formula	space group	functional	remark	result
YBO2Se	Cmc21	DFT (r2SCAN)	signs depend on the cell's orientation	second harmonic generation (SHG) coefficient d<sub>31</sub> 1.01 pm/V; second harmonic generation (SHG) coefficient d<sub>33</sub> -0.87 pm/V; second harmonic generation (SHG) coefficient d<sub>32</sub> 0.82 pm/V
tetragonal CoCu<sub>2</sub>S<sub>4</sub>Sn	I-42m	DFT (r2SCAN)	-	c<sub>v</sub> at 298 K 0.418 J/g·K